Calculated properties

Calculations on CoCu (R-3m, no. 166) with PBE yield a net moment of 0.83 μB per atom.